First-principles data

| formula | symmetry | theory | calculated band gap [eV] |
|---|---|---|---|
| cubic CoNi3Si8 | Pm-3m | DFT (r2SCAN) | 0.00 |
| CdIn3GeN5 | P21 | hybrid DFT (HSE06) | 1.19 |
| trigonal Mg4As2O9 | P-3c1 | G0W0 with spin-orbit coupling | 6.59 |
| cubic CsMgNbO4 | F-43m | DFT (r2SCAN) | 4.65 |
| tetragonal Y3MgWRh4 | I4mm | DFT (r2SCAN) | 0.00 |
| hexagonal Ti3InB4 | P-6m2 | BEEF-vdW | 0.00 |
| cubic Zr2OsZn | Fm-3m | DFT (r2SCAN) | 0.00 |
| NaSi2N3 | P61 | hybrid DFT (HSE06) | 4.84 |
| monoclinic TlInO2(OH)2 | Pm | hybrid DFT (HSE06) | 2.15 |
| tetragonal strontium tetrafluoroborate (Sr(BF4)2) | P-4n2 | hybrid DFT (HSE06) | 10.37 |
| tetragonal Be3ZnGe4As8 | P-4 | hybrid DFT (HSE06) | 1.33 |
| hexagonal Hf2ZrO3 | P-62m | hybrid DFT (HSE06) | 0.18 |